DFT results

## beta-trisilicon tetranitride, As atom occupying a N lattice site, N site type: 3 × Si at mean 1.74 Å, spin polarization 1 μB at q = -1 and 0 μB at q = -2, metastable minimum used for q = -2
HISS + one-dimensional multiphonon theory with HSE06 coupling results
remark: one charge is never the lowest (negative U); such values missed their lab check badly, and real capture can be far faster
direct multiphonon capture cross-section at 300 K (electron capture at charge -1): 1e-18 cm²

## 4H-carborundum, Be atom occupying a C lattice site, quasi-cubic (k) C site, total magnetic moment 0 μB for q = +2 and 1 μB for q = +1, metastable configuration for q = +1
DD-r²SCAN + one-dimensional multiphonon theory with HSE06 coupling results
remark: it has rearranged away from the named sites; one charge is never the lowest (negative U); such values missed their lab check badly, and real capture can be far faster
direct multiphonon capture cross-section at 300 K (hole capture at charge +1): 9e-22 cm²

## InGaZnO4 (indium gallium zinc oxide) (space group P2/m, No. 10), interstitial N, cation-ordered structure, total magnetic moment 1 μB for q = +2 and 2 μB for q = +1, metastable configuration at q = +2
DD-r²SCAN + one-dimensional multiphonon theory with HSE06 coupling results
remark: one charge is never the lowest (negative U); from an extrapolated curve; other routes probably dominate; such values missed their lab check badly, and real capture can be far faster
direct multiphonon capture cross-section at 300 K (hole capture at charge +1): 3.8e-21 cm²

## AlN (aluminium nitride), interstitial H, total magnetization (μB): 1 for q = 0, 0 for q = -1
HSE06 + one-dimensional multiphonon theory results
remark: one charge is never the lowest (negative U); other routes probably dominate; such values missed their lab check badly, and real capture can be far faster
direct multiphonon capture cross-section at 300 K (hole capture at charge -1): 3.4e-19 cm²
direct multiphonon capture cross-section at 150 K (hole capture at charge -1): 4.8e-19 cm²
direct multiphonon capture cross-section at 450 K (hole capture at charge -1): 4.2e-19 cm²
direct multiphonon capture coefficient at 300 K (hole capture at charge -1): 3.1e-12 cm³/s
activation energy of the capture cross-section near 300 K (hole capture at charge -1): 0.00 eV